{"compound": "gallium zinc oxide (amorphous, 5 Ga per 1 Zn)", "system": "O atom (neighbours Ga at 1.90 Å (which has 5 O), Ga at 1.95 Å (6 O), Zn at 1.97 Å (4 O); 2.69 Å from the defect) at interstitial H (charge -1; as H on metal; nearest metals Ga at 1.5 Å, Zn at 2.0 Å, Ga at 3.0 Å, Ga at 3.3 Å and Ga at 3.3 Å)", "method": "HSE06 ΔSCF on r2SCAN geometries", "remark": "not checked against measurements; a learned potential made the glass; usually not the lowest form at this charge; includes a lasting rearrangement of the glass; without the cell's charged background, about 0.2 eV higher per unit of positive charge", "O 1s chemical shift in binding energy, referenced to the average of all O sites in the defect-free film [eV]": -1.35}
{"compound": "amorphous InGa₃Zn₂O₈ with an amorphous HfO₂ overlayer", "system": "O atom (bonded to 3 Hf at 2.08 to 2.21 Å; 2.4 Å from the defect's centre; 1.6 Å into the amorphous HfO2 from the interface) at an O vacancy (charge 0; 1.1 Å into the amorphous HfO2 from the interface) in a stack", "method": "r2SCAN ΔSCF on HSE06 geometries", "remark": "atoms' shifts narrowly missed their lab check; one small model of the interface", "core-level shift (CLS) of O 1s from its mean binding energy inside the pristine (defect-free) amorphous HfO₂ [eV]": 0.03}
{"compound": "indium zinc oxide (amorphous, 5 In per 1 Zn)", "system": "O atom (neighbours In at 2.12 Å (which has 6 O), In at 2.19 Å (5 O), In at 2.27 Å (6 O)), non-defective cell, melt-quench realization 4", "method": "LAK ΔSCF on r2SCAN geometries", "remark": "not checked against measurements; a learned potential made the glass", "O 1s chemical shift in binding energy, referenced to the average of all O sites in the defect-free film [eV]": -0.77}
{"compound": "amorphous SiO₂ with an amorphous ZrO₂ overlayer", "system": "O atom (bonded to 2 Si at 1.70 to 1.73 Å and 1 Zr at 2.31 Å; 3.8 Å from the defect's centre; 0.2 Å into the amorphous ZrO2 from the interface) at an O vacancy (charge +2; 3.1 Å into the amorphous SiO2 from the interface) in a stack", "method": "r2SCAN ΔSCF on HSE06 geometries", "remark": "atoms' shifts narrowly missed their lab check; one small model of the interface", "core-level shift (CLS) of O 1s from its mean binding energy inside the pristine (defect-free) amorphous ZrO₂ [eV]": 2.67}
{"compound": "amorphous oxide with a metal composition of In:Ga:Zn = 10:1:1", "system": "O atom (neighbours In at 2.12 Å (which has 5 O), In at 2.12 Å (4 O), In at 2.16 Å (5 O); 2.52 Å from the defect) at an O vacancy holding one H (charge +1; as H on metal; the missing O was bonded to 4 In; nearest metals In at 2.1 Å, In at 2.1 Å, In at 2.5 Å, In at 2.9 Å and Zn at 3.7 Å)", "method": "r2SCAN ΔSCF", "remark": "not checked against measurements; a learned potential made the glass; without the cell's charged background, about 0.2 eV higher per unit of positive charge", "O 1s chemical shift in binding energy, referenced to the average of all O sites in the defect-free film [eV]": 0.19}
{"compound": "Si(110)–SiO₂ interface", "system": "O atom (bonded to 3 Si at 1.75 to 1.81 Å; 2.5 Å from the defect's centre; 0.4 Å into the Si from the interface) at interstitial H (charge +1; 0.1 Å into the amorphous SiO2 from the interface) in a stack", "method": "PBEsol ΔSCF on HSE06 geometries", "remark": "atoms' shifts narrowly missed their lab check; one small model of the interface", "EB(O 1s, with defect) − EB(O 1s, same atom without defect) [eV]": 2.05, "initial-state component of the O 1s CLS vs. the same atom in the defect-free cell [eV]": 2.37, "contribution of final-state screening to the oxygen 1s XPS shift compared with the same atom without the defect [eV]": -0.32}
{"compound": "indium gallium oxide (amorphous, 1 In per 2 Ga)", "system": "O atom (neighbours Ga at 1.82 Å (which has 3 O), Ga at 1.89 Å (5 O), In at 2.10 Å (6 O); 2.7 Å from the defect) at an O vacancy (charge 0; the missing O was bonded to 3 Ga; nearest metals Ga at 1.4 Å, Ga at 1.6 Å, Ga at 2.3 Å, In at 3.2 Å and In at 3.7 Å)", "method": "r2SCAN ΔSCF", "remark": "not checked against measurements; a learned potential made the glass; includes a lasting rearrangement of the glass", "O 1s chemical shift in binding energy, referenced to the average of all O sites in the defect-free film [eV]": -0.88}
{"compound": "adsorbate-free Cu(111)", "system": "O atom (bonded to C and Si; one of 3 alike) of intact adsorbed Si(OEt)4, at a coverage of 0.67/nm²", "method": "RPBE ΔSCF on r2SCAN+rVV10 geometries", "remark": "not checked against measurements", "core-level O 1s binding-energy shift (relative to O bonded to C and Si in gaseous Si(OEt)4, after adding the adsorbate-free surface's work function) [eV]": -0.19}
{"compound": "α-Al₂O₃ (0001) (hydroxylated, bridging OH: 15.3 nm⁻²)", "system": "O atom (in a molecule with no bond to the surface; bonded to C and Hf; accepting an H bond from O) of intact adsorbed Hf(MeCp)2Me(OMe), at a coverage of 0.73/nm²", "method": "r2SCAN ΔSCF on r2SCAN+rVV10 geometries", "remark": "not checked against measurements", "core-level O 1s binding-energy shift (relative to O bonded to C and Hf in gaseous Hf(MeCp)2Me(OMe)) [eV]": -0.87, "initial-state part of the O 1s shift (relative to O bonded to C and Hf in gaseous Hf(MeCp)2Me(OMe)) [eV]": -0.10, "final-state (screening) part of the O 1s shift (relative to O bonded to C and Hf in gaseous Hf(MeCp)2Me(OMe)) [eV]": -0.77}
{"compound": "amorphous InGaZnO₄ with an amorphous Al₂O₃ overlayer", "system": "O atom (bonded to 1 S at 1.61 Å and 2 Ga at 1.96 to 2.05 Å; bonded to the added S; 2.5 Å into the amorphous InGaZnO4 from the interface) at an O vacancy with added S (charge +6; 2.3 Å into the amorphous InGaZnO4 from the interface) in a stack", "method": "HSE06 ΔSCF", "remark": "atoms' shifts narrowly missed their lab check; one small model of the interface; includes a wider rearrangement of the stack; an unsure alignment; atoms move off their sites; the passivant doesn't stay bonded at the defect", "core-level shift (CLS) of O 1s from its mean binding energy inside the pristine (defect-free) amorphous InGaZnO₄ [eV]": 3.63}
{"compound": "simulation model 2 of a non-crystalline SiO₂ layer over non-crystalline InGaZnO₄", "system": "O atom (bonded to 1 H at 0.96 Å, 1 Si at 1.68 Å and 1 In at 2.39 Å; bonded to the added H; 2.0 Å into the amorphous SiO2 from the interface) at interstitial H (charge +1; 2.8 Å into the amorphous SiO2 from the interface) in a stack", "method": "r2SCAN ΔSCF on HSE06 geometries", "remark": "atoms' shifts narrowly missed their lab check; one small model of the interface", "EB(O 1s, with defect) − EB(O 1s, same atom without defect) [eV]": 3.90}
{"compound": "amorphous-phase Ga₂O₃", "system": "O atom (neighbours Ga at 1.85 Å (which has 4 O), Ga at 1.91 Å (5 O), Ga at 1.96 Å (5 O); 2.31 Å from the defect) at an O vacancy (charge +2; the missing O was bonded to 4 Ga; nearest metals Ga at 2.1 Å, Ga at 2.2 Å, Ga at 2.3 Å, Ga at 2.5 Å and Ga at 3.4 Å)", "method": "LAK ΔSCF on r2SCAN geometries", "remark": "not checked against measurements; a learned potential made the glass; without the cell's charged background, about 0.2 eV higher per unit of positive charge", "O 1s chemical shift in binding energy, referenced to the average of all O sites in the defect-free film [eV]": 0.68}
{"compound": "amorphous In-Ga-Zn oxide (In:Ga:Zn = 2:1:2)", "system": "O atom (neighbours Ga at 1.88 Å (which has 4 O), In at 2.06 Å (4 O), In at 2.23 Å (6 O); 1.68 Å from the defect) at an O vacancy (charge +2; the missing O was bonded to 1 In, 1 Ga and 1 Zn; nearest metals Ga at 1.9 Å, Zn at 2.0 Å, In at 2.6 Å, Ga at 3.3 Å and Ga at 3.3 Å)", "method": "HSE06 ΔSCF on r2SCAN geometries", "remark": "not checked against measurements; a learned potential made the glass; includes a lasting rearrangement of the glass; without the cell's charged background, about 0.2 eV higher per unit of positive charge", "O 1s chemical shift in binding energy, referenced to the average of all O sites in the defect-free film [eV]": 0.24}
{"compound": "amorphous Al₂O₃ with an amorphous ZrO₂ overlayer", "system": "O atom (bonded to 4 Zr at 2.19 to 2.36 Å; 4.5 Å from the defect's centre; 5.4 Å into the amorphous ZrO2 from the other interface) at an O vacancy (charge +2; 5.6 Å into the amorphous ZrO2 from the interface) in a stack", "method": "r2SCAN ΔSCF on HSE06 geometries", "remark": "atoms' shifts narrowly missed their lab check; one small model of the interface; includes a wider rearrangement of the stack", "core-level shift (CLS) of O 1s from its mean binding energy inside the pristine (defect-free) amorphous ZrO₂ [eV]": 0.19}
{"compound": "hydroxylated monoclinic (1̄11) HfO₂ with surface densities of 2.3 × 10¹⁴ cm⁻² terminal OH, 2.3 × 10¹⁴ cm⁻² bridging OH and 2.3 × 10¹⁴ cm⁻² H₂O", "system": "O atom (bonded to C; accepting 2 H bonds from O) of intact adsorbed hexafluoroacetylacetone (enol), at a coverage of 0.76/nm²", "method": "r2SCAN ΔSCF on r2SCAN+rVV10 geometries", "remark": "not checked against measurements; at best metastable, as a reacted form is lower; a bond of the surface opens", "core-level O 1s binding-energy shift relative to O bonded to C in gaseous Hhfac [eV]": -2.53, "initial-state part of the O 1s shift (relative to O bonded to C in gaseous Hhfac) [eV]": -1.39, "screening contribution to the O 1s CLS vs. O bonded to C in gas-phase hfacH [eV]": -1.14}
{"compound": "amorphous SiO₂ with an amorphous Al₂O₃ overlayer", "system": "O atom (bonded to 1 H at 0.97 Å and 2 Si at 1.71 to 1.76 Å; bonded to the added H; 2.3 Å into the amorphous SiO2 from the interface) at interstitial H (charge +1; 3.3 Å into the amorphous SiO2 from the interface) in a stack", "method": "PBEsol ΔSCF on HSE06 geometries", "remark": "atoms' shifts narrowly missed their lab check; one small model of the interface", "EB(O 1s, with defect) − EB(O 1s, same atom without defect) [eV]": 4.24, "initial-state component of the O 1s CLS vs. the same atom in the defect-free cell [eV]": 3.90, "contribution of final-state screening to the oxygen 1s XPS shift compared with the same atom without the defect [eV]": 0.34}